Calculated properties

r2SCAN run on Zr3TaC2 (Pm) finished: density = 8.126 g/cm³, mean distance to the nearest neighbour = 2.236 Å
PBEsol run on Ag2Co3Mo3 (Pmm2, No. 25) finished: density = 10.17 g/cm³, mean distance to the nearest neighbour = 2.433 Å, lattice constant a = 4.788 Å, lattice constant b = 4.827 Å, lattice constant c = 4.806 Å, mean distance from the Ag site to its 12 nearest neighbours = 2.693 Å
PBEsol run on Lu3S4 (I-43d, No. 220) finished: density = 8.383 g/cm³, mean distance to the nearest neighbour = 2.673 Å, lattice constant a = 8.029 Å, mean distance from the Lu site to its 8 nearest neighbours = 2.782 Å
PBEsol run on HgPbSeTe (Pmm2, No. 25) finished: density = 6.934 g/cm³, mean distance to the nearest neighbour = 2.787 Å, lattice constant a = 4.509 Å, lattice constant b = 4.824 Å, lattice constant c = 6.765 Å, mean distance from the Pb site to its 4 nearest neighbours = 3.019 Å
PBEsol run on FeP3O7 (C2221) (remark: not the ground state; doubtful) finished: density = 3.918 g/cm³, mean distance to the nearest neighbour = 1.709 Å, lattice constant a = 6.722 Å, lattice constant b = 9.641 Å, lattice constant c = 6.821 Å, mean distance from the P site to its first shell of neighbours = 2.149 Å
PBEsol run on GeSb3Zn4 (Pm-3m, No. 221) finished: density = 6.997 g/cm³, mean distance to the nearest neighbour = 2.748 Å, lattice constant a = 5.496 Å, mean distance from the Zn site to its 6 nearest neighbours = 2.748 Å
r2SCAN run on RuSeTeTi6 (P-62c, No. 190) finished: density = 6.466 g/cm³, mean distance to the nearest neighbour = 2.637 Å, lattice constant a = 7.197 Å, lattice constant c = 6.811 Å
r2SCAN+D3(BJ) run on I4LiY (C2/m, No. 12) finished: density = 4.458 g/cm³, mean distance to the nearest neighbour = 2.894 Å, lattice constant a = 17.31 Å, lattice constant b = 8.592 Å, lattice constant c = 12.10 Å, β of the conventional cell = 90.68 °